When hexagonal Ba$_7$Cu$_3$ (P6$_3$mc) is calculated with r2SCAN, the Fermi-level density of states is 0.89 per eV per atom.

When BaSrIn2Sn2 (P63/mmc) is calculated with r2SCAN, the Fermi-level density of states is 0.11 per eV per atom.

When rhombohedral MgNi$_9$In$_2$ (R$\bar{3}$m) is calculated with r2SCAN, the Fermi-level density of states is 0.74 per eV per atom.

When tetragonal Y$_2$RuPd (P4/mmm) is calculated with r2SCAN, the Fermi-level density of states is 0.34 per eV per atom.

We ran r2SCAN on YRhGe3 (Pmn21) and found that its Fermi-level density of states is 0.25 per eV per atom.

We ran r2SCAN on monoclinic Ta$_3$Ga$_7$ (C2/m) and found that its Fermi-level density of states is 0.31 per eV per atom.

When orthorhombic BaAg$_4$Ga$_2$ (Cmmm) is calculated with r2SCAN, the Fermi-level density of states is 0.37 per eV per atom.

We ran r2SCAN on hexagonal Y$_3$PdZn$_3$Si$_2$ (P$\bar{6}$2m) and found that its Fermi-level density of states is 0.42 per eV per atom.

We ran r2SCAN on TiRh4Ga3 (P4/mmm) and found that its Fermi-level density of states is 0.41 per eV per atom.

We ran r2SCAN on BaAu2Al4 (Pnma) and found that its Fermi-level density of states is 0.30 per eV per atom.

We ran r2SCAN on tetragonal YIrAs (I4$_1$md) and found that its Fermi-level density of states is 0.42 per eV per atom.

When rhombohedral Sc$_3$HfFe$_8$ (R3m) is calculated with r2SCAN, the Fermi-level density of states is 0.28 per eV per atom.